Simulation summary

The reaction HfCp(OMe)3 → C8H13HfO3* + H* (by C-H scission; HfCp(OMe)3 = (cyclopentadienyl)trimethoxohafnium) at a full inhibitor layer of butanethiol (bound by BuSH → C4H9* + S* + ½ H2; 2.7 per nm²), less one molecule per cell, on bare W(110) (1.48 nm² cell) was studied in r2SCAN+rVV10, where its reacting C···H separation at the transition state equals 1.22 Å, its reacting H···W separation at the transition state equals 1.86 Å and its reacting C···W separation at the transition state equals 2.93 Å.
Within r2SCAN+rVV10, the reaction CoCp2 → C10H9Co* + H* (by C-H scission; CoCp2 = bis(cyclopentadienyl)cobalt) at a full inhibitor layer of butanethiol (bound by BuSH → C4H9S* + ½ H2; 6.1 per nm²), less one molecule per cell, on Cu(111) (clean surface) (1.48 nm² of surface per supercell) is found to have a reacting C···H separation at the transition state of 1.69 Å, a reacting H···Cu separation at the transition state of 1.58 Å and a reacting C···Cu separation at the transition state of 2.05 Å.
Within r2SCAN+rVV10, the reaction Hf(MeCp)2Me(OMe) → C14H19HfO* + H* (by C-H scission; Hf(MeCp)2Me(OMe) = methoxo(methyl)bis(methylcyclopentadienyl)hafnium) at a full inhibitor layer of butanal (bound by butanal → C4H7O* + ½ H2; 3.8 per nm²) on Ru(0001) (clean surface) (1.57 nm² of surface per supercell) (remark: the inhibitors move aside, over an unknown barrier) is found to have a reacting C···H separation at the transition state of 1.84 Å, a reacting H···Ru separation at the transition state of 1.71 Å and a reacting C···Ru separation at the transition state of 2.44 Å.
Within r2SCAN+rVV10, the reaction Mo(PhEt)2 → C16H19Mo* + H* (by C-H scission; Mo(PhEt)2 = bis(ethylbenzene)molybdenum) at a full inhibitor layer of bis(dimethylamino)dimethylsilane (bound by SiMe2(NMe2)2 → SiC6H17N2* + ½ H2; 2.0 per nm²) on Mo(110) (clean surface) (1.54 nm² of surface per supercell) (remark: the inhibitors move aside, over an unknown barrier) is found to have a reacting C···H separation at the transition state of 1.57 Å, a reacting H···Mo separation at the transition state of 1.83 Å and a reacting C···Mo separation at the transition state of 3.53 Å.
Within r2SCAN+rVV10, the reaction Ru(EtCp)2 → C14H17Ru* + H* (by C-H scission; Ru(EtCp)2 = bis(ethylcyclopentadienyl)ruthenium) at a full inhibitor layer of bis(dimethylamino)dimethylsilane (bound by SiMe2(NMe2)2 → SiC6H17N2* + ½ H2; 0.7 per nm²) on Co(0001) (clean surface) (1.47 nm² of surface per supercell) (remark: the inhibitors move aside, over an unknown barrier) is found to have a reacting C···H separation at the transition state of 1.55 Å, a reacting H···Co separation at the transition state of 1.53 Å and a reacting C···Co separation at the transition state of 1.95 Å.
The reaction Ru(EtCp)2 → C14H17Ru* + H* (by C-H scission, on the surface's metal atoms; Ru(EtCp)2 = bis(ethylcyclopentadienyl)ruthenium) at a full inhibitor layer of 1,3-dimethylimidazol-2-ylidene (bound by IMe → C5H7N2* + ½ H2; 3.4 per nm²) on clean TiN(100) (1.78 nm² of surface per supercell) was studied in r2SCAN+rVV10, where its reacting C···H separation at the transition state equals 1.47 Å, its reacting H···Ti separation at the transition state equals 2.60 Å and its reacting C···Ti separation at the transition state equals 2.45 Å.
Within r2SCAN+rVV10, the reaction Hf(NMe2)4 → C8H23HfN4* + H* (by C-H scission; Hf(NMe2)4 = tetrakis(dimethylamido)hafnium) at a full inhibitor layer of bis(dimethylamino)dimethylsilane (bound by SiMe2(NMe2)2 → SiC4H12N* + C2H6N*; 1.3 per nm²) on clean C54-TiSi2(001) (1.57 nm² of surface per supercell) (remark: the slab has a lower form) is found to have a reacting C···H separation at the transition state of 1.88 Å, a reacting H···Si separation at the transition state of 1.69 Å and a reacting C···Si separation at the transition state of 2.86 Å.